Calculated properties

Ba₃Cu₂Cd₂As₄ (P3̄m1)
functional: DFT-HSE06
remark: doubtful
mean electron effective mass: 0.11 electron masses

Rb₂YGaBr₆ (R3̄)
functional: DFT-r2SCAN
remark: doubtful
mean electron effective mass: 0.85 electron masses